Simulation summary

## oxygen-deficient antipolar Pbca Hf0.5Zr0.5O2 with cation fractions of 6.25% La and 6.25% Gd compensated by vacancies at 3.12% of the oxygen positions, σ = 0, single SQS configuration, Hf14Zr14La2Gd2O62
r2SCAN+rVV10 results
remark: not checked against measurements
shortest edge of the pseudocubic cell: 5.083 Å
middle edge of the pseudocubic cell: 5.150 Å
longest edge of the pseudocubic cell: 5.283 Å

## antipolar orthorhombic (Pbca) ZrO2 with Mg on 3.12% of the cation sites, compensating vacancies on 1.56% of the O sites and uncompensated vacancies on 3.12% of the O sites, stress-free, one quasi-random Zr31MgO61 cell
PBEsol results
remark: not checked against measurements
shortest edge of the pseudocubic cell: 5.019 Å
middle edge of the pseudocubic cell: 5.062 Å
longest edge of the pseudocubic cell: 5.235 Å

## (Ba, Ta)-codoped t-HfO2 (P42/nmc) with dopants on 6.25% and 12.5% of cation sites, respectively, σ = 0, single SQS configuration, Hf26Ta4Ba2O64
r2SCAN+rVV10 results
remark: not checked against measurements; the tetragonal cell is distorted, and is tetragonal only on average
shortest edge of the pseudocubic cell: 5.106 Å
middle edge of the pseudocubic cell: 5.144 Å
longest edge of the pseudocubic cell: 5.204 Å

## Sr-substituted Pbca HfO2 (3.12% of cation sites) carrying both compensating (1.56%) and uncompensated (1.56%) vacancies on the O sublattice, σ = 0, single SQS configuration, Hf31SrO62
LDA results
remark: not checked against measurements
shortest edge of the pseudocubic cell: 4.954 Å
middle edge of the pseudocubic cell: 5.026 Å
longest edge of the pseudocubic cell: 5.188 Å

## Si-Ce co-doped m-Hf0.5Zr0.5O2 (P21/c), 6.25 cat% Si and 6.25 cat% Ce, σ = 0, single SQS configuration, Hf14Zr14Si2Ce2O64
HSE06 results
remark: not checked against measurements
shortest edge of the pseudocubic cell: 5.146 Å
middle edge of the pseudocubic cell: 5.147 Å
longest edge of the pseudocubic cell: 5.381 Å

## nonpolar orthorhombic Pbcn polymorph of HfO2 at cation fractions of 6.25% Si and 6.25% Ce, σ = 0, single SQS configuration, Hf28Si2Ce2O64
r2SCAN+rVV10 results
remark: not checked against measurements
shortest edge of the pseudocubic cell: 4.951 Å
middle edge of the pseudocubic cell: 5.130 Å
longest edge of the pseudocubic cell: 5.587 Å

## m-HfO2 (P21/c) with 6.25% Se on the anion sublattice, no applied stress or strain, modeled with a Hf32O60Se4 cell
HSE06 results
remark: not checked against measurements
shortest edge of the pseudocubic cell: 5.239 Å
middle edge of the pseudocubic cell: 5.275 Å
longest edge of the pseudocubic cell: 5.328 Å

## Sc,Mo co-doped antipolar orthorhombic Pbca Hf0.5Zr0.5O2 with 12.5% Sc and 6.25% Mo on the cation sites, σ = 0, single SQS configuration, Hf13Zr13Sc4Mo2O64
r2SCAN+rVV10 results
remark: not checked against measurements
shortest edge of the pseudocubic cell: 4.997 Å
middle edge of the pseudocubic cell: 5.052 Å
longest edge of the pseudocubic cell: 5.225 Å

## HfO2:Ba (6.25 cat%) in the monoclinic P21/c phase with compensating V_O on 3.12% of sites, epitaxial constraint: polar phase (001), biaxial strain -2%, orientation of lowest energy for this phase, 1 SQS, Hf30Ba2O62
r2SCAN results
remark: not checked against measurements; the monoclinic phase is strongly distorted
shortest edge of the pseudocubic cell: 4.929 Å
middle edge of the pseudocubic cell: 5.189 Å
longest edge of the pseudocubic cell: 5.491 Å

## antipolar orthorhombic (Pbca) ZrO2 with Ca on 6.25% of the cation sites and Ta on 12.5% of the cation sites, stress-free, one quasi-random Zr26Ta4Ca2O64 cell
LDA results
remark: not checked against measurements
shortest edge of the pseudocubic cell: 4.980 Å
middle edge of the pseudocubic cell: 5.030 Å
longest edge of the pseudocubic cell: 5.206 Å

## monoclinic (P21/c) Hf0.5Zr0.5O2 with Y on 12.5% of the cation sites and Mo on 6.25% of the cation sites, stress-free, one quasi-random Hf13Zr13Y4Mo2O64 cell
r2SCAN+rVV10 results
remark: not checked against measurements
shortest edge of the pseudocubic cell: 5.134 Å
middle edge of the pseudocubic cell: 5.233 Å
longest edge of the pseudocubic cell: 5.279 Å

## nonpolar orthorhombic Pbcn polymorph of Hf0.5Zr0.5O2 at cation fractions of 6.25% Mg and 12.5% Ta, σ = 0, single SQS configuration, Hf13Zr13Ta4Mg2O64
PBEsol results
remark: not checked against measurements
shortest edge of the pseudocubic cell: 4.904 Å
middle edge of the pseudocubic cell: 5.180 Å
longest edge of the pseudocubic cell: 5.686 Å

## Sc-substituted Pbca ZrO2 (antipolar orthorhombic), Sc/(all cations) = 12.5%, compensating O vacancy site fraction = 3.12%, epitaxial constraint: polar phase (001), biaxial strain +2%, orientation of lowest energy for this phase, 1 SQS, Zr28Sc4O62
LDA results
remark: not checked against measurements
shortest edge of the pseudocubic cell: 4.932 Å
middle edge of the pseudocubic cell: 5.125 Å
longest edge of the pseudocubic cell: 5.251 Å

## Y,W co-doped antipolar orthorhombic Pbca Hf0.5Zr0.5O2 with 12.5% Y and 6.25% W on the cation sites, σ = 0, single SQS configuration, Hf13Zr13Y4W2O64
LDA results
remark: not checked against measurements
shortest edge of the pseudocubic cell: 4.996 Å
middle edge of the pseudocubic cell: 5.043 Å
longest edge of the pseudocubic cell: 5.209 Å

## antipolar orthorhombic (Pbca) ZrO2 with N on 3.12% of the anion sites and H on 3.12% of the anion sites, no applied stress or strain, modeled with a Zr32O60N2H2 cell
LDA results
remark: not checked against measurements
shortest edge of the pseudocubic cell: 4.990 Å
middle edge of the pseudocubic cell: 5.048 Å
longest edge of the pseudocubic cell: 5.206 Å

## polar orthorhombic (Pca21) HfO2 with Nd on 6.25% of the cation sites and compensating vacancies on 1.56% of the O sites, clamped to the polar phase's (001) plane at -2% biaxial strain, in its own lowest orientation, one quasi-random Hf30Nd2O63 cell
PBEsol results
remark: not checked against measurements
shortest edge of the pseudocubic cell: 4.940 Å
middle edge of the pseudocubic cell: 5.149 Å
longest edge of the pseudocubic cell: 5.275 Å